First-principles data

HSE06 run on Li2LaBiSe4 (space group P2/m) finished: average distance d_avg from Li to the 6 nearest atoms = 2.878 Å